First-principles data

* Al₂Si₂O₇ in #12: DFT (r2SCAN) electron band mass 0.42 m₀
* CdZn₂S₂Te in #44: DFT (LDA) electron band mass 0.09 m₀
* Li₄OBrI in #107: DFT-PBEsol electron band mass 0.42 m₀
* K2NiBr5 in I4mm: hybrid DFT (HSE06) electron band mass 1.45 m₀
* lanthanum indium selenide (LaInSe₃) in #62: DFT (r2SCAN) electron band mass 0.52 m₀
* K₄H₃F in #139: r²SCAN+D3(BJ) electron band mass 0.79 m₀
* Sn2TiS2Se4 in P3m1: HSE06+D3(BJ) electron band mass 0.71 m₀
* Sr₂Sn₄TeS₅ in #5: DFT (r2SCAN) electron band mass 0.48 m₀
* Fr₂SbIBr₄ in #107: MS0 (remark: doubtful) electron band mass 1.83 m₀
* lanthanum yttrium selenide (La₃YSe₆) in #156: DFT (r2SCAN) electron band mass 0.69 m₀
* K2AsOF5 in I4mm: r²SCAN+D4 electron band mass 0.80 m₀
* Ga₄As₂PSb in #82: hybrid DFT (HSE06) electron band mass 0.08 m₀
* Mg4CdTe5 in R3m: DFT (LDA) electron band mass 0.13 m₀
* lithium yttrium platinum silicide (LiYPtSi) in #216: AM05 (remark: doubtful) electron band mass 0.52 m₀
* Mg₃NbSbO₈ in #160: hybrid DFT (HSE06) electron band mass 0.40 m₀
* In₄GeO₈ in #12: DFT (LDA) electron band mass 0.21 m₀
* Li2BaSnO4 in I-42m: DFT (r2SCAN) electron band mass 0.47 m₀
* KRbSrCd2S4 in Cm: DFT-PBEsol electron band mass 0.27 m₀
* In₃Ga₃S₃Te₂Se in #157: HSE06+D3(BJ) electron band mass 0.16 m₀
* strontium magnesium carbide (SrMgC₄) in #65: DFT-PBEsol electron band mass 0.49 m₀
* indium gallium aluminum nitride (InGaAl₃N₅) in #44: DFT (LDA) electron band mass 0.26 m₀
* barium strontium oxide (Ba₂SrO₃) in #164: EV93 electron band mass 0.56 m₀
* In₄AlPAs₄ in #44: HSEsol electron band mass 0.06 m₀
* Sr₂GeN₂F₂ in #164: r²SCAN+D3(BJ) electron band mass 0.68 m₀